Computed values

Crystal	Space group	Case	Functional	Remark	Surface energy [J/m²]
ScFe<sub>4</sub>P<sub>2</sub>	P4<sub>2</sub>/mnm, no. 136	(100) face, film thickness 10.2 Å	HISS	doubtful: it includes the strain energy of another functional's geometry	1.74
Mg<sub>3</sub>Rh<sub>2</sub>NiIn<sub>3</sub>	P-62m, no. 189	(10-10) face, film thickness 6.5 Å	r²SCAN+rVV10	-	1.52
TaVB<sub>3</sub>	Cmcm, no. 63	(001) face, film thickness 6.1 Å	DFT-HSE06	doubtful: it includes the strain energy of another functional's geometry	3.44
BaMgAg	P4/nmm, no. 129	(100) face, film thickness 7.0 Å	DFT-PBEsol	-	0.59
Ta<sub>2</sub>NbGe<sub>2</sub>	P4/mbm, no. 127	(100) face, film thickness 10.2 Å	SevenNet-0 (machine-learned potential)	-	2.22
YCo<sub>4</sub>Sn<sub>2</sub>Ge<sub>4</sub>	I-42m, no. 121	(001) face, film thickness 8.3 Å	DFT-HSE06	doubtful: it includes the strain energy of another functional's geometry	1.43
Zr3Nb2N5	C2/m	(110) surface, 12.0 Å film	DFT-r2SCAN	-	2.33
Ta<sub>2</sub>Nb<sub>3</sub>Ru	Cmmm, no. 65	(010) face, film thickness 20.4 Å	optB88-vdW	doubtful: it includes the strain energy of another functional's geometry	2.53
Ta<sub>3</sub>Au	P4/mmm, no. 123	(110) face, film thickness 7.1 Å	mBEEF	-	2.17
ZrTaO4	P21/c	(001) surface, 10.5 Å film	DFT-PBEsol	-	1.15
Co<sub>2</sub>ZrGe<sub>2</sub>	I4/mmm, no. 139	(100) face, film thickness 3.8 Å	DFT-HSE06	doubtful: it includes the strain energy of another functional's geometry	2.07
TiAu<sub>4</sub>	I4/m, no. 87	(100) face, film thickness 6.5 Å	PET-MAD-S 1.6 (machine-learned potential)	-	1.62